Calculated properties

With DFT-LDA, we obtain for Gd,Ti-codoped t-Hf₀.₅Zr₀.₅O₂ (P42/nmc) with 12.5% Gd and 6.25% Ti on the cation sublattice and 3.12% of O sites vacant for charge compensation (cell and ions relaxed to zero stress, single Hf₁₃Zr₁₃Gd₄Ti₂O₆₂ SQS cell) (remark: not checked against measurements; the tetragonal cell is distorted, and is tetragonal only on average) an average ion-clamped dielectric constant ε∞ of 5.30.

Calculations on Cu ad-cluster of 6 atoms on Mo(110) (unreacted with the surface) with RPBE (remark: the same calculation in r2SCAN+rVV10 missed its lab check) yield an energy of the heaped or upright form less the flat-lying form of 0.86 eV.

With r2SCAN+rVV10, we obtain for Ga-doped, O-deficient tetragonal Hf₀.₅Zr₀.₅O₂ (P42/nmc) with Ga on 12.5% of cation sites and compensating vacancies on 3.12% of O sites (Hf₁₄Zr₁₄Ga₄O₆₂ SQS supercell, one configuration, matched to the polar phase's (111) plane at -2% biaxial strain, own lowest-energy orientation) (remark: the tetragonal cell is distorted, and is tetragonal only on average) a volume per cation of 32.68 Å^3 and an average in-plane normal stress, (σ1 + σ2)/2, tension positive of -2.6 GPa.

With rev-vdW-DF2, we obtain for CH₃CH(CH₃)NH_ads → CH₃CH(CH₃)N_ads + H_ads on silicon-terminated CoSi₂(111) (remark: this method missed its lab check) a transition-state energy relative to the adsorbed reactant of 1.49 eV.

With r2SCAN-D4//ωB97X-D3(BJ), we obtain for the gas-phase dissociative electron attachment e⁻ + Sr(allyl)2 → Sr(allyl) + allyl⁻ (remark: not checked against measurements) a thermochemical threshold Eth(0 K) of 1.94 eV.

With RPBE + transition-state theory with a kT/h prefactor, we obtain for a near-interface N dangling bond back-bonded to two Si for Si₂N₂O on Si(001) (0.9 Å into the amorphous Si2N2O from interface 1, total charge 0, reaction: N-H → bare N + H in a nearby bond) (remark: one path at one site in one model; the bonds that change differ from those named; not checked against measurements) an order of magnitude, log10(k/s⁻¹), of the forward rate with zero-point vibrational energy correction at 125 °C of -14.3, an order of magnitude, log10(k/s⁻¹), of the forward rate with zero-point vibrational energy correction at 400 °C of -3.0, a log10(k_rev/s⁻¹) with zero-point energy correction at 125 °C of -8.4 and a log10(k_rev/s⁻¹) with zero-point energy correction at 400 °C of 0.6.

With transition-state theory on optB88-vdW//r2SCAN+rVV10 (no better than guessing on published processes), we obtain for the initial uptake of bis(ethylbenzene)molybdenum after the inhibitor trimethoxy(propyl)silane (100 Pa; a layer with a one-molecule gap in each cell wherever it stays) on bare W(110) against amorphous Si₃N₄ having 4.3 NH₂ and 4.3 NH sites per nm² (precursor supplied at 10 Pa) (remark: r2SCAN+rVV10 missed its lab check on sticking probabilities; first steps on ideal surfaces, not a film's selectivity; one patch of a glass that a learned potential made; the slab has a lower form; this approach missed its lab check on selectivity) a log10 uptake rate on W(110) minus log10 uptake rate on Si₃N₄ at 150 °C of 14.7.

With CCSD(T)//ωB97X-D3(BJ), we obtain for the abstraction WOCl₄(g) + H(g) → WOCl₃(g) + HCl(g) (remark: the same calculation in ωB97M-V missed its lab check on activation energies; strong spin-orbit coupling is left out; its basis overbinds saddles with such heavy atoms, so the barrier is probably too low) an activation enthalpy at 298 K relative to the separated reactants on the doublet surface of 9.5 kJ mol⁻¹.

Calculations on an isolated neutral F–Ga atom pair (most stable electronic state found within the spin-unrestricted approach) with scalar-relativistic CCSD(T) (remark: unlike r2SCAN's) yield a net number of unpaired electrons at 0.8 Å of 0.00.

Calculations on an In atom (bonded to 6 O; 2.49 Å from the defect) at interstitial H (charge -1; as H on metal; nearest metals Ga at 1.6 Å, In at 2.5 Å, In at 2.8 Å, In at 3.1 Å and Ga at 3.2 Å) in a-InGaZnO₄ with HSE06 on r2SCAN geometries (remark: such values missed their lab check, which had only other elements; a learned potential made the glass; usually not the lowest form at this charge) yield a ¹¹⁵In nuclear quadrupole coupling constant (C_Q) of -217 MHz.

Calculations on the production of OH⁻ plus AlF by dissociative attachment of a free electron to vapor-phase AlF(OH) with CCSD(T)//ωB97X-D3(BJ) (remark: not checked against measurements) yield a thermochemical threshold Eth(0 K) of 1.51 eV.

Calculations on a short-circuited capacitor of tetragonal P4mm BaTiO₃(001) with O-terminated RuO₂(110) electrodes (11 cation planes thick, ending in TiO2, rutile RuO2 strained to fit the film, abrupt single-domain model) with PBEsol with a finer k-mesh on r2SCAN+rVV10 geometries (remark: the same calculation in HSE06 missed its lab check; sensitive to spin) yield an electron Schottky barrier height with polarization pointing away from the interface of 0.76 eV, an electron barrier Φe at the interface with positive bound polarization charge of 0.72 eV, a depth of the valence-band maximum below the electrode Fermi level (P away from the interface) of 1.02 eV and a Φp (P pointing toward the interface) of 1.06 eV.

Calculations on gaseous ZnFBr⁺ (doublet, cation of: bromofluorozinc) with ωB97X-D3(BJ) yield a Zn-F internuclear distance of 1.713 Å, a Zn-Br internuclear distance of 2.371 Å and an angle subtended at Zn by Br and F of 180 deg.

Calculations on gaseous HfFCl2⁻ (singlet, anion of: dichlorofluorohafnium) with ωB97X-D3(BJ) yield a ZPVE of 0.091 eV.

With ωB97M-V/SMD//B3LYP-D4, we obtain for Ge–Si bond oxidation by aqueous H₂O₂/HCl in the GeH₂(SiH₃)-SiH₃ cluster model of SiGe (3 more explicit waters, c(etchant) = 1 mol/L, etchant preassembled, oxidation in one step) (remark: this method missed its lab check) a G_rel of the reactant complex (RC) at 25 °C, with the infinitely separated reactants set to zero of 28.7 kJ mol⁻¹, a Gibbs energy of the transition state relative to the separated reactants (Ge-O forms, Si-O forms, Ge-Si breaks, O-O breaks and H transfer, 25 °C) of 140.6 kJ/mol and a relative free energy of the product complex (PC) at 25 °C, with the sum of the isolated reactants set to zero of -424.5 kJ mol⁻¹.

With transition-state theory on rev-vdW-DF2//r2SCAN+rVV10, we obtain for the reaction Ru(C6H6)(chd) → Ru(chd)* + C6H6* (Ru(C6H6)(chd) = (benzene)(1,3-cyclohexadiene)ruthenium) at a full inhibitor layer of acetic acid (bound by AcOH → C2H3O2* + ½ H2; 5.6 per nm²), less one molecule per cell, on clean TiN(100) (surface cell area 1.78 nm², p = 10 Pa) (remark: not checked against measurements; from a constrained structure, not a true saddle; its electronic state is in doubt; with estimated vibrations) an Arrhenius activation energy referenced to the adsorbed state at 250 °C of 0.79 eV, a log10[k(250 °C)/s⁻¹] for the adsorbed precursor state reacting of 5.4, a log10 of the rate constant of the reverse reaction in s⁻¹ at 250 °C of 6.1 and a log10(r_fwd / s⁻¹) per site at 250 °C, reverse reaction neglected of -0.9.